First-principles data

crystal & space group & system & method & remark & result \\
\hline
Mn$_2$Fe$_2$CoNi$_3$ & No. 99 & P = 20 GPa & r2SCAN & - & theoretical E$_{gap}$ 0.0 eV \\
Pb3ZrTi2O9 & Cm & - & r2SCAN & doubtful & average electron effective mass 0.97 m_0 \\